{"formula": "one Kr atom on free-standing monolayer h-BN with a four-atom hole (one N and its three neighbours) whose 6 rim atoms are replaced by O", "case": "at its physisorption site", "xc": "r2SCAN+rVV10", "distance d from the membrane midplane [Å]": 2.50, "lateral dist. to defect center [Å]": 0.02, "net atomic charge of Kr from Bader analysis [e]": 0.00, "minimum Kr(guest)–O(sheet) distance [Å]": 3.57, "maximal single-atom displacement in the host sheet [Å]": 0.03, "M_tot (spin) [μB]": 0.00}
{"formula": "single Cd atom on freestanding pristine monolayer MoTe2 in the 1H phase", "case": "at the saddle point for penetration through the sheet", "xc": "r2SCAN+rVV10", "vertical distance from the sheet midplane [Å]": 4.84, "net atomic charge of Cd from Bader analysis [e]": 0.04, "Hirshfeld magnetic moment of Cd [μB]": 0.00, "total spin moment of the cell [μB]": 2, "nearest-neighbour Cd–Te distance [Å]": 3.68, "distortion energy of the sheet [eV]": 2.98}
{"formula": "isolated Co atom on substrate-free 1T-PtSe2 single layer with a cross-layer Se vacancy pair on nearest-neighbour top and bottom sites", "case": "at the saddle point for penetration through the sheet", "xc": "r2SCAN+rVV10", "vertical distance from the sheet midplane [Å]": 1.48, "net atomic charge of Co from Bader analysis [e]": 0.63, "Hirshfeld magnetic moment of Co [μB]": 2.14, "total spin moment of the cell [μB]": 3, "nearest-neighbour Co–Pt distance [Å]": 2.40, "nearest-neighbour Co–Se distance [Å]": 2.58}
{"formula": "single ruthenium adatom on suspended monolayer HfS2 (1T polytype) without defects", "case": "at the saddle point for penetration through the sheet", "xc": "r2SCAN+rVV10", "vertical distance from the sheet midplane [Å]": 0.46, "net atomic charge of Ru from Bader analysis [e]": -0.06, "Hirshfeld magnetic moment of Ru [μB]": 0.05, "total spin moment of the cell [μB]": 0, "nearest-neighbour Ru–S distance [Å]": 2.34, "nearest-neighbour Ru–Hf distance [Å]": 2.40}
{"formula": "single niobium adatom on a suspended pristine graphene membrane", "case": "at the saddle point for penetration through the sheet", "xc": "r2SCAN+rVV10", "vertical distance from the sheet midplane [Å]": 0.54, "net atomic charge of Nb from Bader analysis [e]": 1.73, "nearest-neighbour Nb–C distance [Å]": 1.96, "distortion energy of the sheet [eV]": 13.46}
{"formula": "one Ru atom adsorbed on free-standing monolayer h-BN with a six-atom (one-ring) hole whose 6 rim atoms are each capped by one H", "case": "at the saddle point for penetration through the sheet", "xc": "r2SCAN+rVV10", "vertical distance from the sheet midplane [Å]": 0.05, "net atomic charge of Ru from Bader analysis [e]": 0.04, "Hirshfeld magnetic moment of Ru [μB]": 0.00, "total spin moment of the cell [μB]": 0, "nearest-neighbour Ru–H distance [Å]": 1.56, "nearest-neighbour Ru–B distance [Å]": 1.94}
{"formula": "one Bi atom on free-standing monolayer 1H-MoS2 with three empty S columns about one ring", "case": "at the transition state for passing through", "xc": "r2SCAN+rVV10", "vertical distance from the sheet midplane [Å]": 0.00, "net atomic charge of Bi from Bader analysis [e]": -0.57, "Hirshfeld magnetic moment of Bi [μB]": 0.00, "total spin moment of the cell [μB]": 1, "nearest-neighbour Bi–Mo distance [Å]": 2.57, "distortion energy of the sheet [eV]": 3.32}
{"formula": "single Bi atom on freestanding pristine monolayer WSe2 in the 1H phase", "case": "at its landing site", "xc": "r2SCAN+rVV10", "remark": "this method missed its lab check", "vertical distance from the sheet midplane [Å]": 4.82}
{"formula": "one Cr atom on free-standing monolayer 1T-TiS2 with two S vacancies, one in each face and as close as they can be", "case": "where it lands", "xc": "r2SCAN+rVV10", "remark": "this method missed its lab check", "vertical distance from the sheet midplane [Å]": 2.02}
{"formula": "one Au atom on free-standing monolayer 1H-MoS2 with O in place of both S atoms of one column", "case": "where it lands", "xc": "r2SCAN+rVV10", "remark": "this method missed its lab check", "vertical distance from the sheet midplane [Å]": 3.50}
{"formula": "single Hf atom on free-standing graphene with a six-atom vacancy (one ring removed) whose 6 edge atoms are each terminated by one H", "case": "at its landing site", "xc": "r2SCAN+rVV10", "remark": "this method missed its lab check", "vertical distance from the sheet midplane [Å]": 1.74}
{"formula": "Zn single atom on freestanding graphene with a V6 hole (one C6 ring removed) edged by 6 substitutional O atoms", "case": "at the saddle point for penetration through the sheet", "xc": "r2SCAN+rVV10", "vertical distance from the sheet midplane [Å]": 0.00, "net atomic charge of Zn from Bader analysis [e]": 0.13, "Hirshfeld magnetic moment of Zn [μB]": 0.00, "total spin moment of the cell [μB]": 0, "nearest-neighbour Zn–O distance [Å]": 2.84, "distortion energy of the sheet [eV]": 0.01}
{"formula": "one Ag atom on free-standing monolayer 1H-MoS2 with Re in place of one Mo", "case": "where it lands", "xc": "r2SCAN+rVV10", "remark": "this method missed its lab check", "vertical distance from the sheet midplane [Å]": 3.56}
{"formula": "In adatom on free-standing monovacancy graphene (one C atom missing)", "case": "at its landing site", "xc": "r2SCAN+rVV10", "remark": "this method missed its lab check", "vertical distance from the sheet midplane [Å]": 2.28}
{"formula": "one Pt atom on free-standing pristine monolayer GaS", "case": "where it lands", "xc": "r2SCAN+rVV10", "remark": "this method missed its lab check", "vertical distance from the sheet midplane [Å]": 2.44}
{"formula": "one Ag atom on free-standing graphene with a divacancy whose 4 rim atoms are each terminated by one H", "case": "at the saddle point for penetration through the sheet", "xc": "r2SCAN+rVV10", "vertical distance from the sheet midplane [Å]": 0.00, "net atomic charge of Ag from Bader analysis [e]": 0.57, "nearest-neighbour Ag–C distance [Å]": 2.25, "distortion energy of the sheet [eV]": 2.19}